ScGe2SbTe5 in No. 156, Ga-for-Ge substitution (site 2 of 2), substitution level 1/8 by DFT-LDA -> computed maximum gap around the Fermi energy 0.399 eV, computed gap between the highest occupied and lowest unoccupied levels 0.000 eV
(101)-oriented tetragonal indium monotelluride surface in No. 140, 11.0 Å thick film by rev-vdW-DF2 -> electron affinity 4.31 eV
(11-20)-oriented Ga2Al3Sb4As surface in No. 160, 8.7 Å thick film by DFT (PBE) -> electron affinity 4.02 eV
(100)-oriented Ge3Si2C surface in No. 44, 5.5 Å thick film by DFT-LDA -> surface formation energy 1.33 J/m^2
HfSiC2 in No. 160 by MACE-MPA-0+D3(BJ) (machine-learned potential) -> cell volume per atom 13.1 Å³/atom
(100)-oriented Co2GeSi surface in No. 4, 13.4 Å thick film by DFT-LDA -> computed band-gap energy 0.00 eV
Mg4Se3Te in No. 156, neutral missing Te atom, 32-atom supercell, elemental reference states by PET-OMAD-S (machine-learned potential) -> ΔE_f 2.85 eV
2H-lanthanum dibromide, ultrathin sheet, 1-layer-thick film by PBE+D3(BJ) -> work function Φ 4.04 eV
AuCuSn2 in No. 187, neutral missing Au atom, 32-atom simulation cell by DFT (PBEsol) (remark: doubtful) -> D(E) averaged from about 0.4 eV below to about 0.4 eV above E_F 0.353 states/eV per atom
(001)-oriented Au4Cu surface in No. 12, 5.8 Å thick film by DFT (PBE) -> mean distance to the closest neighbouring atom 2.663 Å, film thickness (nucleus to nucleus) 3.599 Å, min. internuclear distance 2.660 Å
MoRu in P-6m2, (11-20) surface, 6.8 Å film by DFT (PBEsol) -> surface formation energy 3.04 J/m^2
(010)-oriented LaAu surface in No. 63, 22.7 Å thick film by DFT (PBEsol) -> surface formation energy 0.80 J/m^2